{"compound": "La2CrAl3", "space_group": "P63/mmc", "system": "manganese-for-chromium substitution, 1 in every 6 substituted", "method": "DFT-PBEsol", "density of states N(E) averaged over approximately EF ± 0.4 eV [states/eV per atom]": 0.737, "spin polarization ratio near the Fermi energy [%]": -13.15, "net μ_spin per cell [Bohr magnetons]": 13.8, "maximum local spin moment [Bohr magnetons]": 3.010}
{"compound": "ScPdCuSn", "space_group": "F-43m", "method": "DFT-PBEsol", "density of states N(E) averaged over approximately EF ± 0.4 eV [states/eV per atom]": 0.364}
{"compound": "Zr2WMoS8", "space_group": "Pmm2", "method": "DFT (LDA)", "density of states N(E) averaged over approximately EF ± 0.4 eV [states/eV per atom]": 0.582}
{"compound": "MgLaNi2P2", "space_group": "P-3m1", "system": "aluminum-for-magnesium substitution, 1 in every 4 substituted", "method": "optPBE-vdW", "density of states N(E) averaged over approximately EF ± 0.4 eV [states/eV per atom]": 0.418}
{"compound": "Fe8CoNi", "space_group": "P3m1", "method": "DFT-PBEsol", "density of states N(E) averaged over approximately EF ± 0.4 eV [states/eV per atom]": 1.307, "spin polarization ratio near the Fermi energy [%]": -1.66, "maximum local spin moment [Bohr magnetons]": 1.384}
{"compound": "NiCuSn2", "space_group": "Pmma", "system": "zinc-for-nickel substitution, 1 in every 8 substituted", "method": "GAM", "density of states N(E) averaged over approximately EF ± 0.4 eV [states/eV per atom]": 0.455}
{"compound": "TiMo2Se6", "space_group": "P3m1", "system": "tellurium-for-selenium substitution (site 6 of 6), 1 in every 24 substituted", "method": "GFN1-xTB (tight binding)", "remark": "doubtful: it relaxed to a cell whose proportions differ from the given one's by over 8%", "density of states N(E) averaged over approximately EF ± 0.4 eV [states/eV per atom]": 0.470}
{"compound": "Zr2Ni2Si3", "space_group": "P21/m", "method": "BEEF-vdW", "density of states N(E) averaged over approximately EF ± 0.4 eV [states/eV per atom]": 0.476}
{"compound": "ScTe", "space_group": "P63/mmc", "system": "lead-for-scandium substitution, 1 in every 16 substituted", "method": "DFT-HSE06", "density of states N(E) averaged over approximately EF ± 0.4 eV [states/eV per atom]": 0.459}
{"compound": "Ba3Sn8Bi", "space_group": "P3m1", "method": "HISS", "density of states N(E) averaged over approximately EF ± 0.4 eV [states/eV per atom]": 0.393}
{"compound": "Sr3Au4Al2", "space_group": "C2/m", "system": "platinum-for-gold substitution (3-fold site), 1 in every 12 substituted", "method": "DFT-HSE06", "density of states N(E) averaged over approximately EF ± 0.4 eV [states/eV per atom]": 0.453}
{"compound": "CoPdGe4", "space_group": "R-3m", "method": "DFT-HSE06", "density of states N(E) averaged over approximately EF ± 0.4 eV [states/eV per atom]": 0.252}
{"compound": "HfWSi", "space_group": "Pnma", "method": "r2SCAN+SOC", "density of states N(E) averaged over approximately EF ± 0.4 eV [states/eV per atom]": 0.348}
{"compound": "Sr2Au4InGa3", "space_group": "P-4m2", "system": "neutral Au vacancy (site 1 of 3), 30-atom cell", "method": "WC", "density of states N(E) averaged over approximately EF ± 0.4 eV [states/eV per atom]": 0.460}
{"compound": "BaCu2P4", "space_group": "Fddd", "system": "O substituting for P, 1 in 24", "method": "WC", "density of states N(E) averaged over approximately EF ± 0.4 eV [states/eV per atom]": 0.183}
{"compound": "Mo5Ge3C", "space_group": "P63/mcm", "method": "DFT-r2SCAN", "density of states N(E) averaged over approximately EF ± 0.4 eV [states/eV per atom]": 0.694}
{"compound": "ordered Hf0.5Zr1.5Al", "space_group": "P-3m1", "method": "DFT-r2SCAN", "density of states N(E) averaged over approximately EF ± 0.4 eV [states/eV per atom]": 0.864, "GH [GPa]": 60.71, "aggregate Young's modulus Y (VRH) [GPa]": 153.8, "mixing energy relative to Zr2Al and Hf2Al in the P63/mmc structure [meV atom⁻¹]": 1.058, "VRH Poisson's ratio": 0.267, "isotropic aggregate VP [km s⁻¹]": 5.268}
{"compound": "Sc4Zr", "space_group": "C2/m", "system": "hafnium-for-scandium substitution, 1 in every 24 substituted", "method": "DFT-r2SCAN", "density of states N(E) averaged over approximately EF ± 0.4 eV [states/eV per atom]": 1.449}
{"compound": "TiMoCo6Al4", "space_group": "I4/mmm", "method": "BEEF-vdW", "density of states N(E) averaged over approximately EF ± 0.4 eV [states/eV per atom]": 0.671}
{"compound": "O3-NaTiS2", "method": "DFT-PBEsol", "density of states N(E) averaged over approximately EF ± 0.4 eV [states/eV per atom]": 0.554}
{"compound": "CdZn2SeTe2", "space_group": "C222", "method": "DFT-PBEsol", "density of states N(E) averaged over approximately EF ± 0.4 eV [states/eV per atom]": 0.043}
{"compound": "Mg2Sc3Ni3", "space_group": "P63/mcm", "method": "HSE12s", "density of states N(E) averaged over approximately EF ± 0.4 eV [states/eV per atom]": 0.626}
{"compound": "ZrPd2Sb", "space_group": "P63/mmc", "system": "arsenic-for-antimony substitution, 1 in every 8 substituted", "method": "r2SCAN+SOC", "density of states N(E) averaged over approximately EF ± 0.4 eV [states/eV per atom]": 0.518}
{"compound": "VMo7", "space_group": "R-3m", "system": "neutral V vacancy, 32-atom cell", "method": "HSEsol", "density of states N(E) averaged over approximately EF ± 0.4 eV [states/eV per atom]": 0.465}
{"compound": "Ruddlesden-Popper Sr3Fe2O6", "system": "manganese-for-iron substitution, 1 in every 8 substituted", "method": "DFT-PBEsol", "remark": "not the ground state", "density of states N(E) averaged over approximately EF ± 0.4 eV [states/eV per atom]": 0.411, "spin polarization ratio near the Fermi energy [%]": -55.72, "net μ_spin per cell [Bohr magnetons]": 31.18, "maximum local spin moment [Bohr magnetons]": 3.272}
{"compound": "Ta2Nb5", "space_group": "I4/mmm", "system": "neutral Nb vacancy (site 3 of 3), 35-atom cell", "method": "DFT-HSE06", "density of states N(E) averaged over approximately EF ± 0.4 eV [states/eV per atom]": 1.129}
{"compound": "Sb4AsTe7", "space_group": "P-3m1", "system": "Cl substituting for Te (site 4 of 4), 3.57% Cl", "method": "r2SCAN-L", "density of states N(E) averaged over approximately EF ± 0.4 eV [states/eV per atom]": 0.396}
{"compound": "Ti2O3", "space_group": "Immm", "method": "DFT-PBEsol", "density of states N(E) averaged over approximately EF ± 0.4 eV [states/eV per atom]": 0.462}
{"compound": "ZrNbV4", "space_group": "F-43m", "system": "titanium-for-zirconium substitution, 1 in every 4 substituted", "method": "DFT-r2SCAN", "density of states N(E) averaged over approximately EF ± 0.4 eV [states/eV per atom]": 1.562}
{"compound": "AgZnIn", "space_group": "P3m1", "method": "v2-sregTM", "density of states N(E) averaged over approximately EF ± 0.4 eV [states/eV per atom]": 0.322}
{"compound": "Y6AlSb2", "space_group": "P-62m", "method": "TM", "density of states N(E) averaged over approximately EF ± 0.4 eV [states/eV per atom]": 1.318}
{"compound": "Y2TiPt3Al4", "space_group": "P-4m2", "method": "DFT-HSE06", "density of states N(E) averaged over approximately EF ± 0.4 eV [states/eV per atom]": 0.547}